gaseous Pd(O2CH), name: (formato)palladium / G0W0@ωB97X-D3(BJ)//ωB97X-D3(BJ) (remark: not checked against measurements) / binding energy of occupied level 13 (counted from the highest, with levels of like energy grouped) 14.9 eV / binding energy of occupied level 14 (counted from the highest, with levels of like energy grouped) 15.7 eV / binding energy of occupied level 15 (counted from the highest, with levels of like energy grouped) 16.5 eV / binding energy of occupied level 16 (counted from the highest, with levels of like energy grouped) 19.7 eV / binding energy of occupied level 17 (counted from the highest, with levels of like energy grouped) 30.0 eV / binding energy of occupied level 18 (counted from the highest, with levels of like energy grouped) 32.9 eV